Computed values

r2SCAN run on AgCd₃Sc₈ (C2/m) finished: volumetric mass density = 4.894 g/cm^3, nearest-neighbor distance averaged over all atoms = 3.051 Å, unit cell dimension a = 9.242 Å, lattice parameter b = 9.246 Å, cell parameter along the c axis = 6.795 Å, lattice angle β of the conventional cell = 109.8 deg
PBEsol run on CrMn₄Ta (Amm2) finished: volumetric mass density = 10.52 g/cm^3, nearest-neighbor distance averaged over all atoms = 2.409 Å, unit cell dimension a = 2.927 Å, lattice parameter b = 4.051 Å, cell parameter along the c axis = 12.05 Å, average distance from Cr to its 8 nearest neighbors = 2.456 Å
r2SCAN run on TaWGe (P-62m) finished: volumetric mass density = 15.17 g/cm^3, nearest-neighbor distance averaged over all atoms = 2.603 Å, unit cell dimension a = 7.055 Å, cell parameter along the c axis = 3.332 Å, average distance from Ge to its 6 nearest neighbors = 2.619 Å
r2SCAN run on Ni4Au2CuAg2 (C2/m) finished: volumetric mass density = 12.24 g/cm^3, nearest-neighbor distance averaged over all atoms = 2.589 Å, unit cell dimension a = 8.482 Å, lattice parameter b = 3.711 Å, cell parameter along the c axis = 8.210 Å, lattice angle β of the conventional cell = 107.6 deg
HSE06 run on CaCs₂Se₄Zn₂ (C2/m) finished: volumetric mass density = 4.584 g/cm^3, nearest-neighbor distance averaged over all atoms = 2.771 Å, unit cell dimension a = 16.18 Å, lattice parameter b = 4.222 Å, cell parameter along the c axis = 8.416 Å, lattice angle β of the conventional cell = 108.5 deg
r2SCAN run on Ag6AsPO6 (R3) finished: volumetric mass density = 7.251 g/cm^3, nearest-neighbor distance averaged over all atoms = 1.951 Å, unit cell dimension a = 8.066 Å, cell parameter along the c axis = 10.35 Å, average distance from As to its 3 nearest neighbors = 1.751 Å, average distance from P to its 3 nearest neighbors = 1.571 Å
r2SCAN run on Ca₆PSb₅ (P31m) finished: volumetric mass density = 3.899 g/cm^3, nearest-neighbor distance averaged over all atoms = 2.986 Å, unit cell dimension a = 8.320 Å, cell parameter along the c axis = 6.254 Å, average distance from P to the nearest atom = 2.649 Å, average distance from Sb to the nearest atom = 2.920 Å
r2SCAN run on Au₂Cu₃Pd₃ (Cmmm) finished: volumetric mass density = 13.03 g/cm^3, nearest-neighbor distance averaged over all atoms = 2.663 Å, unit cell dimension a = 7.458 Å, lattice parameter b = 7.843 Å, cell parameter along the c axis = 3.940 Å, average distance from Cu to its 12 nearest neighbors = 2.729 Å
r2SCAN run on ordered LaAl₀.₅Ga₀.₅ (Cmcm) finished: volumetric mass density = 6.020 g/cm^3, nearest-neighbor distance averaged over all atoms = 2.975 Å, unit cell dimension a = 9.309 Å, lattice parameter b = 7.756 Å, cell parameter along the c axis = 5.724 Å, average distance from Al to its 2 nearest neighbors = 2.758 Å
r2SCAN run on Ni₃PtSi₆V₂ (Fmm2) finished: volumetric mass density = 6.358 g/cm^3, nearest-neighbor distance averaged over all atoms = 2.354 Å, unit cell dimension a = 7.708 Å, lattice parameter b = 7.780 Å, cell parameter along the c axis = 11.18 Å, average distance from Ni to its 8 nearest neighbors = 2.359 Å
HSE06 run on Ca₄GeTe₅ (I4) finished: volumetric mass density = 4.558 g/cm^3, nearest-neighbor distance averaged over all atoms = 3.047 Å, unit cell dimension a = 9.997 Å, cell parameter along the c axis = 6.350 Å, average distance from Te to its 6 nearest neighbors = 3.168 Å
r2SCAN run on CdSbO3 (R3) finished: volumetric mass density = 6.929 g/cm^3, nearest-neighbor distance averaged over all atoms = 2.083 Å, unit cell dimension a = 5.668 Å, cell parameter along the c axis = 14.58 Å, average distance from Sb to its 6 nearest neighbors = 2.150 Å
r2SCAN run on Ca4Cu2S3O3 (C2) finished: volumetric mass density = 3.513 g/cm^3, nearest-neighbor distance averaged over all atoms = 2.155 Å, unit cell dimension a = 5.556 Å, lattice parameter b = 13.46 Å, cell parameter along the c axis = 5.519 Å, lattice angle β of the conventional cell = 98.83 deg
r2SCAN run on AlMoNiW₅ (Pmm2) finished: volumetric mass density = 15.29 g/cm^3, nearest-neighbor distance averaged over all atoms = 2.529 Å, unit cell dimension a = 4.931 Å, lattice parameter b = 4.942 Å, cell parameter along the c axis = 4.906 Å, average distance from Al to its 12 nearest neighbors = 2.752 Å
HSE06 run on C₄Mg₃N₈Zn (C2) finished: volumetric mass density = 2.227 g/cm^3, nearest-neighbor distance averaged over all atoms = 1.424 Å, unit cell dimension a = 10.56 Å, lattice parameter b = 8.982 Å, cell parameter along the c axis = 5.477 Å, lattice angle β of the conventional cell = 121.1 deg
PBEsol run on AgAuS₂SnTe (Cc) finished: volumetric mass density = 6.591 g/cm^3, nearest-neighbor distance averaged over all atoms = 2.446 Å, unit cell dimension a = 12.40 Å, lattice parameter b = 7.191 Å, cell parameter along the c axis = 6.951 Å, lattice angle β of the conventional cell = 90.64 deg